Simulation summary

Mg2PdSn2 (I41/amd) was studied in LDA, where its density of states within about 0.2 eV of the Fermi energy equals 0.250 states/eV per atom.
Within SOGGA, Al4 Pt1 Rh3 (Im-3m, No. 229) (remark: doubtful: the cell and its end members may not have kept one structure) is found to have a ΔE_mix vs. Pm-3m RhAl and Pm-3m PtAl of 17.14 meV atom⁻¹.
Within PBEsol, Bi_Zr in ZrS (zirconium monosulfide) (I41md, No. 109) (1 of 18 replaced) is found to have a substitution energy of 4.56 eV.
Within N12-SX, N substituting for O (site 1 of 4) in La2TaNbO8 (C2) (1 in 16) is found to have a computed largest eigenvalue gap in the neighborhood of the Fermi level of 2.578 eV, a computed gap between the highest occupied and lowest unoccupied levels of 2.306 eV, a total spin moment per cell of 1 μ_B and a highest spin moment of any atom of 0.554 μ_B.
Cd4 Hg1 S2 Te3 (Cm, No. 8) was studied in PET-OMAD-S (machine-learned potential), where its heat of formation equals -0.39 eV atom⁻¹.
Within HSE06, the (101) face of Al5 Ni3 Pt2 (P4/mmm, No. 123) (d_slab = 5.8 Å) is found to have a computed bandgap of 0.00 eV.
Within HSE06, C_i^× in Ag1 Si1 Sr1 (P63/mmc, No. 194) (24-atom host supercell, chemical potentials taken from the elemental phases) (remark: doubtful: it includes the strain energy of another functional's geometry) is found to have an energy of formation of 2.54 eV.
Within rSCAN, Ge1 Hf1 N4 Si1 (I212121, No. 24) is found to have a computed largest eigenvalue gap in the neighborhood of the Fermi level of 3.096 eV and a computed gap between the highest occupied and lowest unoccupied levels of 3.096 eV.
Li_Cu in Cu1 Ni1 Ru2 (P4/mmm, No. 123) (1 of 9 replaced) was studied in r2SCAN, where its cell parameter a equals 2.561 Å, its lattice parameter c equals 7.546 Å, its mean dopant–neighbour distance over the 12 closest atoms equals 2.623 Å and its volumetric strain based on volume per atom equals 0.023 %.
V_Al^× (site 1 of 2) in ordered In0.2Al0.8N (Imm2, No. 44) (50-atom host supercell, chemical potentials taken from the elemental phases) was studied in PET-OMat-S+D3(BJ) (machine-learned potential), where its energy of formation equals 9.71 eV.
Fe1 Nb2 S5 Te1 (Cm, No. 8) was studied in HSE06, where its net spin moment equals 0.18 Bohr magnetons per atom.
Co2 Mo1 Ti3 (Cmmm, No. 65) was studied in r2SCAN, where its density of states within about 0.4 eV of the Fermi energy equals 0.667 states/eV per atom, its spin polarisation in the vicinity of the Fermi level equals 12.01 % and its highest spin moment of any atom equals 1.262 μ_B.
The (110) surface of V2TaNb2C5 (C2/m) (11.6 Å film) was studied in r²SCAN+rVV10, where its density of states within about 0.2 eV of the Fermi energy equals 0.407 states/eV per atom.
CaF2 (calcium fluoride) (P42/mnm, No. 136) was studied in GAM, where its G_VRH equals 23.98 GPa, its Hill-averaged Young's modulus equals 64.09 GPa, its elastic stiffness coefficient c11 equals 74.36 GPa, its elastic stiffness coefficient c12 equals 62.38 GPa, its elastic stiffness coefficient c13 equals 47.96 GPa and its elastic stiffness coefficient c33 equals 131.0 GPa. Experiment gives CaF2 (Fm-3m) a Young's modulus of 103 GPa. Experiment gives CaF2 (fluorite, Fm-3m) a shear modulus of 42.5 GPa.
Within PET-OMat-S (machine-learned potential), Co4 Ir1 (I4/mmm, No. 139) is found to have a heat of formation of 0.06 eV atom⁻¹.
Within GAM, the (001) face of Ag2 Cu7 (Immm, No. 71) (d_slab = 12.5 Å) (remark: doubtful: it includes the strain energy of another functional's geometry) is found to have a specific surface energy of 0.74 J m-2.
Mg1 Sn4 Te5 (R-3m, No. 166) was studied in HSE03, where its computed bandgap equals 0.19 eV.
Within r2SCAN, the (101) face of Ga3 Nb4 V1 (I4/mcm, No. 140) (d_slab = 11.1 Å) is found to have a mean nearest-neighbour (NN) spacing of 2.607 Å, a film thickness measured between the outermost atomic centers of 9.929 Å and a minimum interatomic distance of 2.326 Å.
Within OFR2, C_i^× in O1 Sc3 Zn1 (P63/m, No. 176) (30-atom host supercell, chemical potentials taken from the elemental phases) (remark: doubtful: it includes the strain energy of another functional's geometry) is found to have an energy of formation of -0.46 eV.
Within r2SCAN, H_i^× in Ir1 Ni3 Si4 Zr2 (P-4m2, No. 115) (40-atom simulation cell) is found to have a density of states within about 0.4 eV of the Fermi energy of 0.391 states/eV per atom.
Within PBEsol, Sn_In in Hf1 In1 Pd1 (P31m, No. 157) (1 of 9 replaced) is found to have a density of states within about 0.4 eV of the Fermi energy of 0.487 states/eV per atom.
Cd4SnSTe2Se2 (C2/m) was studied in HSE06, where its computed bandgap equals 0.00 eV.
Within rev-vdW-DF2, Ta_Zr (14-fold site) in Al1 N1 Zr3 (Cmcm, No. 63) (1 of 18 replaced) is found to have a density of states within about 0.4 eV of the Fermi energy of 0.621 states/eV per atom.
Within N12, Ca1 Cu2 Sr2 (P4/mbm, No. 127) is found to have a density of states within about 0.4 eV of the Fermi energy of 0.650 states/eV per atom.
Within r2SCAN, Rh_Sn in Au5 Sn1 (R32, No. 155) (12.5% Rh doping) is found to have a cell parameter a of 5.097 Å, a lattice parameter c of 14.57 Å, a mean dopant–neighbour distance over the 12 closest atoms of 2.888 Å and a volumetric strain based on volume per atom of -0.964 %.
Within rMGGAC, the (100) face of Ga1 Pd2 Sr2 (Immm, No. 71) (d_slab = 6.5 Å) is found to have a work function φ of 2.57 eV.
Cd_Ga in Ag1 Al5 Ga1 (P4/mmm, No. 123) (1 of 4 replaced) was studied in rMS-RPBEl, where its density of states within about 0.4 eV of the Fermi energy equals 0.404 states/eV per atom.
Within HSE06, CrPd8 (I4/mmm) (remark: not the ground state) is found to have a computed bandgap of 0.00 eV.
Within HSE06+D3(BJ), Ga_i^× in ordered In0.25Ga0.75S (R3m, No. 160) (32-atom host supercell, chemical potentials taken from the elemental phases) (remark: doubtful: it includes the strain energy of another functional's geometry) is found to have an energy of formation of 2.14 eV.
Within HSE06, a (010)-oriented film of Bi1 Mg5 Rh6 (around 13 Å thick, {110} surface in the parent cubic setting, substitutional Cd on the outermost Mg sites) (remark: doubtful) is found to have a density of states within about 0.2 eV of the Fermi energy of 0.317 states/eV per atom.
V_Ca^× in Ca1 Cu2 P2 (I4/mmm, No. 139) (25-atom simulation cell) was studied in r2SCAN, where its average nearest-neighbor outward relaxation at the defect site equals -0.030 Å and its max. displacement of host atoms equals 0.064 Å.
The (11-20) face of N2 Nb1 Sc1 (P63/mmc, No. 194) (d_slab = 7.6 Å) was studied in r2SCAN, where its mean nearest-neighbour (NN) spacing equals 2.095 Å, its film thickness measured between the outermost atomic centers equals 6.145 Å and its minimum interatomic distance equals 1.954 Å.